InSbO4 [I-4] / revTPSS / calculated electronic band gap: 2.63 eV